Simulation summary

Nb impurity at the Sigma 11 (113) symmetric tilt boundary about [1-10] in fcc Cu, solute concentration at the boundary of 1 atom/0.85 nm²; r²SCAN (remark: this method missed its lab check); minimum segregation energy over all sites, relative to a substitutional site in bulk Cu (negative if bound) -0.31 eV